Calculated properties

amorphous SiO2 surface bearing 4.1 OH per square nanometer, etch step (*O)SiF3 + Cl2(g) → *OCl + SiClF3(g) (Cl2 breaking the last Si-O back bond; once the site has reacted with 1 HF), at the Si atom initially coordinated to three F at 1.56, 1.57 and 1.58 Å and one O at 1.59 Å, breaking the 1.59 Å bond, 1.45 nm² supercell | HSE06-D3(BJ)//r2SCAN+rVV10 (remark: one patch of a glass that a learned potential made; one site of one small amorphous model; the surface is metastable, as it has a lower form) | E_LUMO − E_vac of the slab (after the step, any gaseous product desorbed): -2.57 eV